r²SCAN+U predicts that manganese tetrafluoride (Pna2₁, orthorhombic) has a net magnetization of 0.00 μB/atom.

HSE06+D3 predicts that double perovskite AgCs₂AsCl₆ (Fm3̄m, cubic) has a net magnetization of 0.00 μB/atom.

r²SCAN+rVV10 predicts that KBr₂Cl (Pnma, orthorhombic) has a net magnetization of 0.00 μB/atom.

r2SCAN meta-GGA predicts that Zr₂NaCS₂ (P3̄m1, trigonal) has a net magnetization of 0.00 μB/atom.

r2SCAN meta-GGA gives Pt₃Na₅B (P6̄2m, hexagonal) a net magnetization of 0.00 μB/atom.

r2SCAN meta-GGA gives Li2Pd3 (R-3m) a net magnetization of 0.00 μB/atom.

r2SCAN meta-GGA predicts that BeMoSi (P4/nmm, tetragonal) has a net magnetization of 0.00 μB/atom.

r²SCAN+rVV10 predicts that SnBrF (Pna2₁, orthorhombic) has a net magnetization of 0.00 μB/atom.

r2SCAN meta-GGA predicts that Rb₂CaTe₂O₆ (R3̄m, rhombohedral) has a net magnetization of 0.00 μB/atom.

r2SCAN meta-GGA gives yttrium dicarbide (Pa3̄, cubic) a net magnetization of 0.00 μB/atom.

r²SCAN+rVV10 predicts that ZrPd₂Te₂ (I4̄2d, tetragonal) has a net magnetization of 0.00 μB/atom.

r2SCAN meta-GGA predicts that Li₃NaF₄ (R3̄m, rhombohedral) has a net magnetization of 0.00 μB/atom.

r²SCAN+rVV10 predicts that BiTmPbS₄ (Pnma, orthorhombic) (remark: 4f moments left out) has a net magnetization of 0.00 μB/atom.

r2SCAN meta-GGA gives Pd₂CaCsH₄ (P4/mmm, tetragonal) a net magnetization of 0.00 μB/atom.

r2SCAN meta-GGA predicts that RuTh₂C₂ (I4/mmm, tetragonal) has a net magnetization of 0.00 μB/atom.

r²SCAN+rVV10 predicts that Sn₂SrAs₂ (P3̄m1, trigonal) has a net magnetization of 0.00 μB/atom.

r2SCAN meta-GGA gives MnTiGe (Pnma, orthorhombic) a net magnetization of 0.00 μB/atom.

optB86b-vdW gives PbNa₂SeBr₂ (I4/mmm, tetragonal) a net magnetization of 0.00 μB/atom.

r2SCAN meta-GGA gives Be₃ZnSe₄ (P4̄3m, cubic) a net magnetization of 0.00 μB/atom.

r2SCAN meta-GGA gives Pd₉SrSi₂P₃ (P6₃/mmc, hexagonal) a net magnetization of 0.00 μB/atom.

r²SCAN+rVV10 predicts that HfLa₃Sb₅ (P6₃/mcm, hexagonal) has a net magnetization of 0.00 μB/atom.

r²SCAN+rVV10 gives CrScC₂ (P6₃/mmc, hexagonal) a net magnetization of 0.00 μB/atom.

r2SCAN meta-GGA gives AlLuGeO₅ (Pbam, orthorhombic) a net magnetization of 0.00 μB/atom.

optB86b-vdW gives TiAgOF₃ (Pc, monoclinic) a net magnetization of 0.00 μB/atom.